At the PBE+D3(BJ) level, rocksalt barium monotelluride (+2% biaxial strain parallel to (110)) shows a theoretical band-gap energy of 1.41 eV.
According to GW (G0W0 from PBEsol), rhombohedral potassium scandium telluride KScTe₂ in No. 166 has a theoretical band-gap energy of 1.89 eV.